First-principles data

r²SCAN run on BaIr2In9 (space group P6/mmm) finished: interband ε2 (3 eV) = 13, interband ε2 (5 eV) = 7.7
r²SCAN run on Y3MgN (space group Pmmm) finished: interband ε2 (3 eV) = 6.1, interband ε2 (5 eV) = 6.4
r2SCAN+rVV10 run on TiTe2 (space group R-3m) finished: interband ε2 (3 eV) = 11, interband ε2 (5 eV) = 7.0
r2SCAN+rVV10 run on La2NiTe (space group R-3m) finished: interband ε2 (3 eV) = 12, interband ε2 (5 eV) = 7.7
r²SCAN run on CaAu8Al2 (space group C2/m) finished: interband ε2 (3 eV) = 8.1, interband ε2 (5 eV) = 4.8
r²SCAN run on ScW2Mo8 (space group C2/m) finished: interband ε2 (0.5 eV) = 97, interband ε2 (0.75 eV) = 56, interband ε2 (1 eV) = 46, interband ε2 (1.25 eV) = 44, interband ε2 (1.5 eV) = 38, interband ε2 (2 eV) = 30
r²SCAN run on ScZrCo2 (space group Fm-3m) finished: interband ε2 (3 eV) = 19, interband ε2 (5 eV) = 11
r²SCAN run on SrAg4Ge2 (space group Cmmm) finished: interband ε2 (3 eV) = 7.4, interband ε2 (5 eV) = 5.7
r²SCAN run on Y4CoGa12 (space group Im-3m) finished: interband ε2 (3 eV) = 20, interband ε2 (5 eV) = 7.4
r²SCAN run on VRh2Ir (space group Cmcm) finished: interband ε2 (3 eV) = 30, interband ε2 (5 eV) = 8.3
r²SCAN run on LaIrIn2 (space group Cmcm) finished: interband ε2 (0.5 eV) = 52, interband ε2 (0.75 eV) = 25, interband ε2 (1 eV) = 18, interband ε2 (1.25 eV) = 16, interband ε2 (1.5 eV) = 20, interband ε2 (2 eV) = 19
r²SCAN run on Cu3Au2Be2 (space group C2/m) finished: interband ε2 (3 eV) = 8.6, interband ε2 (5 eV) = 5.9
r2SCAN+rVV10 run on GaSn2Bi (space group P4/mmm) finished: interband ε2 (3 eV) = 14, interband ε2 (5 eV) = 1.9
r²SCAN run on Sc3ZrC2Se2 (space group P3m1) finished: interband ε2 (0.5 eV) = 3.9, interband ε2 (0.75 eV) = 3.8, interband ε2 (1 eV) = 0.01, interband ε2 (1.25 eV) = 0.57, interband ε2 (1.5 eV) = 5.6, interband ε2 (2 eV) = 12
r²SCAN run on Ru2ZnGe (space group Fm-3m) finished: interband ε2 (3 eV) = 13, interband ε2 (5 eV) = 6.9
r²SCAN run on LuB2C (space group Pbam) finished: interband ε2 (0.5 eV) = 33, interband ε2 (0.75 eV) = 21, interband ε2 (1 eV) = 13, interband ε2 (1.25 eV) = 13, interband ε2 (1.5 eV) = 11, interband ε2 (2 eV) = 8.6